Calculated properties

As2LaZn (P4/nmm, No. 129), (100) face, 4.1 Å film
functional: r²SCAN
vacuum work function: 4.41 eV

Ag6Al (C2/m, No. 12), (001) face, 18.8 Å film
functional: r²SCAN
vacuum work function: 4.02 eV

Ti3MoC4 (R-3m), (11-20) surface, 7.6 Å film
functional: HSEsol
vacuum work function: 4.12 eV

Ca6Zn5Ga (Cmmm), (010) surface, 15.3 Å film
functional: SG4
vacuum work function: 3.00 eV

Ba5Sr4 (I4/mmm, No. 139), (100) face, 7.2 Å film
functional: HSE
vacuum work function: 2.46 eV

Sc4PtCu2Ga (R-3m), (10-10) surface, 6.6 Å film
functional: rev-vdW-DF2
vacuum work function: 3.53 eV

SbScV, (001)-oriented film, about 13 Å thick (on the ordered crystal's own axes), with Zr for the outermost Sc
functional: GGA-PBEsol
vacuum work function: 4.08 eV

PtAuAg2 (C2/m), (010) surface, 8.5 Å film
functional: DFT-LDA
vacuum work function: 4.96 eV